Computed values

crystal	space group	case	functional	remark	result
LaPdGe2Si	-	(100)-cut slab, ca. 11 Å thick, in the ordered crystal's own setting, outermost La sites occupied by Y	HSE06	-	density of states N(E) averaged over approximately EF ± 0.2 eV 0.231 states/eV per atom
MgSc2N	P63/mmc, No. 194	-	LDA	-	density of states N(E) averaged over approximately EF ± 0.2 eV 0.966 states/eV per atom
InPd4Sb3	Imm2, No. 44	-	MS-B86bl	-	density of states N(E) averaged over approximately EF ± 0.2 eV 0.442 states/eV per atom
Fe2CoPt3	-	(010)-cut slab, film thickness ca. 11 Å, Miller indices {110} in the underlying tetragonal lattice, Cu substitution at the outermost Fe positions	r²SCAN	-	density of states N(E) averaged over approximately EF ± 0.2 eV 0.588 states/eV per atom; spin polarisation of the electronic states near the Fermi level -48.19 %; maximum local spin moment 3.424 μB
SnSi4C3Ge2	Imm2, No. 44	-	r²SCAN	-	density of states N(E) averaged over approximately EF ± 0.2 eV 0.144 states/eV per atom
Hf4AuZnN2	P-6m2, No. 187	-	GGA-PBEsol	-	density of states N(E) averaged over approximately EF ± 0.2 eV 0.472 states/eV per atom; GH 81.49 GPa; E_Hill 210.7 GPa; c11 294.9 GPa; c12 104.2 GPa; c13 110.5 GPa
Fe5Ni6Ge	Immm	(001) surface, 10.5 Å film	r²SCAN	-	density of states N(E) averaged over approximately EF ± 0.2 eV 0.612 states/eV per atom; spin polarisation of the electronic states near the Fermi level -54.56 %; maximum local spin moment 3.293 μB
NiCd3	Pm-3m	(111) surface, 7.1 Å film	BLYP	doubtful	density of states N(E) averaged over approximately EF ± 0.2 eV 0.656 states/eV per atom
(10-10) Ru5Co surface	R32, No. 155	film thickness 4.0 Å	GGA-PBEsol	-	density of states N(E) averaged over approximately EF ± 0.2 eV 1.469 states/eV per atom; spin polarisation of the electronic states near the Fermi level 4.49 %; maximum local spin moment 1.292 μB
(100) Ti2CoIn surface	C2/m, No. 12	film thickness 12.3 Å	r²SCAN	-	density of states N(E) averaged over approximately EF ± 0.2 eV 0.818 states/eV per atom
Ni2AuSn4	R-3m	-	r²SCAN	-	density of states N(E) averaged over approximately EF ± 0.2 eV 0.352 states/eV per atom
NiTeS	P3m1, No. 156	-	rVV10	-	density of states N(E) averaged over approximately EF ± 0.2 eV 0.474 states/eV per atom; mean Fermi speed 4.733 10⁵ m/s
(101) FeRh3Al2 surface	P4/mmm, No. 123	film thickness 8.4 Å	r²SCAN	-	density of states N(E) averaged over approximately EF ± 0.2 eV 0.325 states/eV per atom; spin polarisation of the electronic states near the Fermi level -20.63 %; maximum local spin moment 3.491 μB
V2WFe	Fm-3m	(110) surface, 6.2 Å film	GGA-PBEsol	doubtful	density of states N(E) averaged over approximately EF ± 0.2 eV 1.098 states/eV per atom; spin polarisation of the electronic states near the Fermi level -7.19 %; maximum local spin moment 1.519 μB
(100) LaGa3Al surface	I4mm, No. 107	film thickness 4.5 Å	HSE06	doubtful	density of states N(E) averaged over approximately EF ± 0.2 eV 0.612 states/eV per atom
(100) MgAgCu2 surface	I4/mmm, No. 139	film thickness 9.6 Å	r²SCAN+SOC	-	density of states N(E) averaged over approximately EF ± 0.2 eV 0.413 states/eV per atom
MgZrNi2	Amm2	(010) surface, 10.1 Å film	GGA-PBEsol	-	density of states N(E) averaged over approximately EF ± 0.2 eV 0.815 states/eV per atom
(10-10) Sc2Co3Ga surface	P63/mmc, No. 194	film thickness 8.6 Å	HSE06	-	density of states N(E) averaged over approximately EF ± 0.2 eV 0.455 states/eV per atom; spin polarisation of the electronic states near the Fermi level -21.56 %; maximum local spin moment 1.992 μB
(10-10) Nb4V2Mo3 surface	P-3m1, No. 164	film thickness 7.8 Å	r²SCAN	-	density of states N(E) averaged over approximately EF ± 0.2 eV 1.063 states/eV per atom
(10-10) HfPtAl surface	P-62m, No. 189	film thickness 6.1 Å	r²SCAN+SOC	-	density of states N(E) averaged over approximately EF ± 0.2 eV 0.809 states/eV per atom
Ba2N (dibarium nitride)	R-3m, No. 166	(10-11) face, film thickness 16.8 Å	LDA	-	density of states N(E) averaged over approximately EF ± 0.2 eV 0.627 states/eV per atom
La2ZnSi	P21/m	-	OFR2	-	density of states N(E) averaged over approximately EF ± 0.2 eV 0.858 states/eV per atom
Ce2Ru2Al	-	(010) film, about 10 Å thick	LDA	-	density of states N(E) averaged over approximately EF ± 0.2 eV 2.692 states/eV per atom
(110) Ti5Te4 surface	I4/m, No. 87	film thickness 21.4 Å	GGA-PBEsol	-	density of states N(E) averaged over approximately EF ± 0.2 eV 0.729 states/eV per atom